First-principles data

Compound, Case, Functional, Remark, Relative change in out-of-plane lattice spacing from bulk to film center at the same in-plane lattice [%], Average out-of-plane polar cation–anion displacement in the bulk [Å]
ferroelectric o-phase (Pca21) ZrO2 (001) layer between two grounded Ti-terminated TiN (111) contacts, "8 cation planes thick, rock-salt TiN strained to fit the film, abrupt single-domain model, polarization counted from cubic fluorite, with 1 O removed for each outermost cation at its top interface, polarized away from the top interface", r²SCAN+rVV10, not checked against measurements, 0.2, 0.29